First-principles data

C diffusion along the Σ5 (310)[001] symmetric tilt grain boundary in bcc Nb was studied in DFT-PBEsol (remark: the same calculation in r2SCAN missed its lab check), where its segregation energy from its most stable site in bulk Nb (negative if bound) equals -1.32 eV.